First-principles data

| crystal | space group | theory | bulk modulus [GPa] |
|---|---|---|---|
| ScY4As5 | I4/m | PET-OMat-S (machine-learned potential) | 74 |